First-principles data

clean TiN(100), tricarbonyl(trimethylenemethane)ruthenium adsorbed on a full inhibitor layer of 1-octanethiol (bound by OctSH → C8H17S* + ½ H2; 5.6 per nm²), surface cell area 1.78 nm²; rev-vdW-DF2//r2SCAN+rVV10 (remark: not checked against measurements); molecular adsorption energy (negative if bound): -0.25 eV
non-crystalline HfO₂ (OH coverage 6.7 nm⁻²) carrying the adduct of O-H* + Ru(cymene)(chd) → O-Ru(cymene)(chd·H)*, H2 adsorbed, surface cell area 1.19 nm²; r2SCAN+rVV10 (remark: not checked against measurements; one patch of a glass that a learned potential made); molecular adsorption energy (negative if bound): -0.13 eV
clean Cu(111) surface, HfCl4 adsorbed on a full inhibitor layer of diethyl disulfide (bound by Et2S2 → 2 C2H5S*; 2.7 per nm²), less one molecule per cell,, surface cell area 1.48 nm²; r2SCAN+rVV10 (remark: not checked against measurements; the inhibitors move aside, over an unknown barrier; the reference layer relaxed to a lower form); molecular adsorption energy (negative if bound): -1.79 eV
bare Ru(0001), bis(hexafluoroacetylacetonato)copper adsorbed on a full inhibitor layer of (dimethylamino)trimethylsilane (bound by SiMe3(NMe2) → SiC5H14N* + ½ H2; 1.9 per nm²), less one molecule per cell,, 1.57 nm² cell; rev-vdW-DF2//r2SCAN+rVV10 (remark: not checked against measurements); molecular adsorption energy (negative if bound): -2.95 eV
clean W(110) surface, H2 adsorbed on a full inhibitor layer of (dimethylamino)trimethylsilane (bound by SiMe3(NMe2) → SiC5H14N* + ½ H2; 2.0 per nm²), surface cell area 1.48 nm²; rev-vdW-DF2//r2SCAN+rVV10 (remark: r2SCAN+rVV10 missed its lab check on layers' densities and losses); molecular adsorption energy (negative if bound): -0.05 eV
a-SiO₂ with an OH site density of 4.1 sites/nm², trihydrido(trimethylamine)aluminium adsorbed on a full inhibitor layer of (dimethylamino)trimethylsilane (bound by SiMe3(NMe2) + H* → SiC3H9* + C2H7N; 2.8 per nm²), surface cell area 1.45 nm²; HSE06-D3(BJ)//r2SCAN+rVV10 (remark: not checked against measurements; one patch of a glass that a learned potential made; the slab has a lower form); molecular adsorption energy (negative if bound): -0.48 eV